When SnGeTiO6 in #149 (keeping the SnGeSiO6 lattice) is calculated with MACE-MPA-0+D3(BJ) (machine-learned potential), the lowest optical phonon at the zone centre (negative if imaginary) is 134.7 cm⁻¹. When TiV2Ru in #216 (under an applied pressure of 9 GPa) is calculated with GW (G₀W₀@PBEsol), the calculated band gap is 0.00 eV. We ran MACE-MPA-0 (machine-learned potential) on TiV3Mo2C3 in P3m1 and found that its shear modulus (Hill average) is 90.25 GPa, its Young's modulus (Hill average) is 241.6 GPa, its elastic constant C11 is 425.6 GPa, its elastic constant C12 is 157.5 GPa, its elastic constant C13 is 164.6 GPa and its elastic constant C33 is 417.6 GPa. When Al6TeSe5 in #12 is calculated with r2SCAN+rVV10, the density of states within about 0.4 eV of the Fermi level is 0.364 states/eV per atom. When Pt2Rh in #139 is calculated with DFT (PBEsol), the resistivity times mean free path, ρλ (in the basal plane) is 3.296 10⁻¹⁶ Ω m² and the resistivity times mean free path, ρλ (along c) is 3.635 10⁻¹⁶ Ω m². We ran DFT (PBEsol) on Ga3AsSb2 in #164 and found that its calculated band gap is 0.00 eV. We ran PBEsol+DMFT on WCo2Al3 in #123 and found that its largest lasting moment of a d shell in the paramagnet is 0.234 μB, its largest instantaneous moment of a d shell is 1.316 μB and its mass enhancement of the quasiparticles is 1.384. We ran LDA (VWN) on ScZn2Ge in P4/mmm and found that its density of states within about 0.2 eV of the Fermi level is 0.288 states/eV per atom and its mean Fermi velocity is 8.432 10⁵ m/s.